ωB97M-V//ωB97X-D3(BJ) run on Br loss from SbBr₃⁺ to give SbBr₂⁺ in the gas phase (remark: not checked against measurements) finished: fragmentation energy at 0 K = 1.07 eV
ωB97M-V//ωB97X-D3(BJ) run on dissociation of gas-phase GeH⁺ into Ge⁺ and H (remark: not checked against measurements) finished: fragmentation energy at 0 K = 2.78 eV
ωB97M-V//ωB97X-D3(BJ) run on gas-phase dissociation BMe2(NSi2H6)⁺ → BMe2 + NSi2H6⁺ (rearranged) (remark: not checked against measurements) finished: fragmentation energy at 0 K = 2.62 eV
ωB97M-V//ωB97X-D3(BJ) run on gas-phase dissociation RuCp(allyl)(CO)⁺ → RuCp(CO)⁺ + allyl (remark: not checked against measurements) finished: fragmentation energy at 0 K = 2.80 eV
ωB97M-V//ωB97X-D3(BJ) run on the gas-phase dissociation BeI⁻ → Be + I⁻ (remark: not checked against measurements) finished: fragmentation energy at 0 K = 0.70 eV
ωB97M-V//ωB97X-D3(BJ) run on gas-phase dissociation SiH(OMe)2⁺ → Si(OMe)2 + H⁺ (remark: not checked against measurements) finished: fragmentation energy at 0 K = 8.77 eV
ωB97M-V//ωB97X-D3(BJ) run on dissociation of WI⁻ into W⁻ and I in the gas phase (remark: not checked against measurements; includes a large, rough spin-orbit shift; a ground state's spin is unsure) finished: fragmentation energy at 0 K = 3.61 eV
ωB97M-V//ωB97X-D3(BJ) run on dissociation of gaseous HfCl(OH)₃⁺ into Hf(OH)₃ and Cl⁺ (remark: not checked against measurements) finished: fragmentation energy at 0 K = 7.78 eV
ωB97M-V//ωB97X-D3(BJ) run on gas-phase dissociation InMeF(dmp)⁻ (rearranged) → InF(dmp) + CH3⁻, dmp: 3-dimethylaminopropyl (remark: not checked against measurements; the ion is at best metastable; a dipole-bound anion wouldn't show in this basis) finished: fragmentation energy at 0 K = 2.61 eV
ωB97M-V//ωB97X-D3(BJ) run on gas-phase dissociation Ga(OH2)⁻ (in loosely held pieces) → Ga⁻ + H2O (remark: not checked against measurements; an atom's spin-orbit lowering may be too small) finished: fragmentation energy at 0 K = 0.36 eV
ωB97M-V//ωB97X-D3(BJ) run on the gas-phase dissociation AlCl2(NEtMe)⁺ → AlCl2 + NEtMe⁺ (rearranged) (remark: not checked against measurements) finished: fragmentation energy at 0 K = 0.93 eV
ωB97M-V//ωB97X-D3(BJ) run on gas-phase dissociation InMe2(NEt2)⁻ → InMe2⁻ + NEt2 (remark: not checked against measurements) finished: fragmentation energy at 0 K = 1.75 eV
ωB97M-V//ωB97X-D3(BJ) run on the gas-phase dissociation PdF3⁺ → PdF2⁺ + F (remark: not checked against measurements; a ground state's spin is unsure) finished: fragmentation energy at 0 K = 0.85 eV
ωB97M-V//ωB97X-D3(BJ) run on dissociation of gaseous GaF₃⁺ into GaF₂ and F⁺ (remark: not checked against measurements; unsure, as CCSD(T) disagrees) finished: fragmentation energy at 0 K = 8.68 eV
ωB97M-V//ωB97X-D3(BJ) run on SiHFBr⁻ + Cl dissociation channel of isolated SiHFClBr⁻ (remark: not checked against measurements) finished: fragmentation energy at 0 K = 3.04 eV
ωB97M-V//ωB97X-D3(BJ) run on gas-phase dissociation SnCl3(OtBu)⁻ → SnCl3 + OtBu⁻ (remark: not checked against measurements) finished: fragmentation energy at 0 K = 3.54 eV